Simulation summary

At the HSE06 level, Fe$_4$Co$_3$PtNi$_2$(110) surface (space group P4mm, tetragonal) (6.0 Å film) shows a DOS near E$_F$ (about ±0.2 eV) of 0.236 states/eV per atom and a largest single-site spin moment (m$_{max}$) of 3.403 μ_B.
At the LDA (VWN) level, Au$_2$AgZn(110) surface (space group P4/mmm, tetragonal) (10.4 Å film) (remark: doubtful) shows a DOS near E$_F$ (about ±0.2 eV) of 0.233 states/eV per atom.
At the HSE06 level, Sc$_3$O(10-10) surface (space group R-3c, rhombohedral) (8.1 Å film) shows a DOS near E$_F$ (about ±0.2 eV) of 0.715 states/eV per atom.
At the r2SCAN+SOC level, the (10-11) surface of Hf2Zr3N4 (space group P-3m1) (5.4 Å film) shows a DOS near E$_F$ (about ±0.2 eV) of 0.528 states/eV per atom.
According to PBEsol, HfWN(11-20) surface (space group P3m1, trigonal) (4.7 Å film) has a DOS near E$_F$ (about ±0.2 eV) of 0.606 states/eV per atom.
According to HSE06, CoAu$_3$Al$_6$(11-20) surface (space group P3m1, trigonal) (8.5 Å film) has a DOS near E$_F$ (about ±0.2 eV) of 0.234 states/eV per atom.
At the HSE06 level, the (110) surface of HfAu5Zn4 (space group P4/mmm) (6.6 Å film) (remark: doubtful) shows a DOS near E$_F$ (about ±0.2 eV) of 0.398 states/eV per atom.
At the HSE06 level, TaSnSe$_2$ (space group P6$_3$/mmc, hexagonal) (remark: doubtful) shows a DOS near E$_F$ (about ±0.2 eV) of 0.332 states/eV per atom.
According to r2SCAN+rVV10, ordered YGa$_{1.5}$Al$_{1.5}$(0001) surface (space group R-3m, rhombohedral) (9.3 Å film) (remark: doubtful) has a DOS near E$_F$ (about ±0.2 eV) of 0.595 states/eV per atom.
At the HSE06 level, Pd$_2$P(010) surface (space group Cmc2$_1$, orthorhombic) (8.3 Å film) (remark: doubtful) shows a DOS near E$_F$ (about ±0.2 eV) of 0.298 states/eV per atom.
According to r2SCAN+SOC, the (110) surface of LaY4Ag (space group P4/mmm) (10.1 Å film) has a DOS near E$_F$ (about ±0.2 eV) of 1.349 states/eV per atom.
According to LDA, an isolated sheet of PtVMoSe$_6$ (space group Cm, monoclinic) (1 layer) has a DOS near E$_F$ (about ±0.2 eV) of 0.451 states/eV per atom.
According to HISS, Ni$_6$Ga$_8$Al(10-11) surface (space group R-3, rhombohedral) (11.1 Å film) has a DOS near E$_F$ (about ±0.2 eV) of 0.305 states/eV per atom.
At the PBEsol level, Ta$_2$Mo (space group P-3m1, trigonal) shows a DOS near E$_F$ (about ±0.2 eV) of 0.960 states/eV per atom, a G$_H$ of 56.54 GPa, a Hill Young's modulus E$_H$ of 156.8 GPa, an elastic tensor component C$_{11}$ of 301.0 GPa, an elastic tensor component C$_{12}$ of 186.9 GPa and an elastic tensor component C$_{13}$ of 199.0 GPa.
At the BEEF-vdW level, Pt$_3$Ni$_4$(010) surface (space group Immm, orthorhombic) (8.9 Å film) shows a DOS near E$_F$ (about ±0.2 eV) of 1.432 states/eV per atom, an electron spin polarization in an energy window around E$_F$ of -66.28 % and a largest single-site spin moment (m$_{max}$) of 0.818 μ_B.
According to r2SCAN+SOC, NbPtSi(010) surface (space group Pnma, orthorhombic) (3.8 Å film) has a DOS near E$_F$ (about ±0.2 eV) of 0.693 states/eV per atom.
According to SCAN+rVV10, a (100) film of Zr2Sn (about 8 Å thick, with Pb for the outermost Sn) has a DOS near E$_F$ (about ±0.2 eV) of 1.222 states/eV per atom.
At the r2SCAN+rVV10 level, Ge$_2$Te$_3$ (space group R-3m, rhombohedral) shows a DOS near E$_F$ (about ±0.2 eV) of 0.531 states/eV per atom.
According to optPBE-vdW, Pt$_2$Cu$_3$(001) surface (space group P4$_2$/m, tetragonal) (7.6 Å film) has a DOS near E$_F$ (about ±0.2 eV) of 0.744 states/eV per atom.
At the r2SCAN level, the (110) surface of V8AlGe2 (space group C2/m) (7.9 Å film) shows a DOS near E$_F$ (about ±0.2 eV) of 0.950 states/eV per atom.
At the HISS level, HfAuZn$_4$(11-20) surface (space group P6/mmm, hexagonal) (8.6 Å film) shows a DOS near E$_F$ (about ±0.2 eV) of 0.346 states/eV per atom.
According to r2SCAN+D3(BJ), an isolated sheet of 1T-tantalum carbosulfide (1 layer) has a DOS near E$_F$ (about ±0.2 eV) of 0.268 states/eV per atom.
At the r2SCAN level, ReAl$_{12}$(001) surface (space group Im-3, cubic) (3.7 Å film) shows a DOS near E$_F$ (about ±0.2 eV) of 0.529 states/eV per atom.
According to SG4, a (100) film of SrPd4Si4 (about 8 Å thick (on the ordered crystal's own axes), with Cu for the outermost Pd) has a DOS near E$_F$ (about ±0.2 eV) of 0.324 states/eV per atom.